{"formula": "Hf2FeCo", "sg": "P4/mmm", "xc": "r2SCAN meta-GGA", "interband ε2 averaged over 800–2500 nm": 16}
{"formula": "Zr2Pd2Bi", "sg": "P4/mbm", "xc": "r2SCAN meta-GGA", "interband ε2 averaged over 800–2500 nm": 39}
{"formula": "Hf2N", "sg": "P-3m1", "xc": "r2SCAN meta-GGA", "interband ε2 averaged over 800–2500 nm": 17}
{"formula": "NiRu2IrAl4", "sg": "R-3m", "xc": "r2SCAN meta-GGA", "interband ε2 averaged over 800–2500 nm": 19}
{"formula": "NbRhZn", "sg": "Imm2", "xc": "r2SCAN meta-GGA", "interband ε2 averaged over 800–2500 nm": 34}
{"formula": "Y2AuGe", "sg": "Amm2", "xc": "r2SCAN meta-GGA", "interband ε2 averaged over 800–2500 nm": 20}
{"formula": "HfZr5Al3", "sg": "P6_3/mcm", "xc": "r2SCAN meta-GGA", "interband ε2 averaged over 800–2500 nm": 24}
{"formula": "Ca2NiIrSn4", "sg": "Amm2", "xc": "r2SCAN meta-GGA", "interband ε2 averaged over 800–2500 nm": 25}